La2Pd3Sn2 in No. 12 by r2SCAN -> E_f -0.85 eV atom⁻¹
C10H8N2O4S in No. 2 by r²SCAN+rVV10 -> E_f -0.19 eV atom⁻¹
Cu2Au2Zn7 in No. 12 by r2SCAN -> E_f -0.15 eV atom⁻¹
Cr2CoIr in No. 123 by r2SCAN -> E_f -0.02 eV atom⁻¹
PmCu3S3 in R-3 by r2SCAN -> E_f -1.00 eV atom⁻¹
SrEuBi4 in No. 38 by r²SCAN+rVV10 -> E_f -0.74 eV atom⁻¹
Y3Pd12Ag in P4/mmm by r2SCAN -> E_f -0.66 eV atom⁻¹
Bi2NiMnO6 (bismuth nickel manganese oxide) in No. 146 by r²SCAN+U -> E_f -1.50 eV atom⁻¹